Simulation summary

MgGeBi2 (I-42d) was studied in rev-vdW-DF2 (remark: doubtful: it includes the strain energy of another functional's geometry), where its formation energy equals 0.08 eV/atom. Zr2V3Mn (R-3m) was studied in HISS, where its lowest optical phonon frequency at Γ (imaginary shown as negative) equals 180.3 1/cm.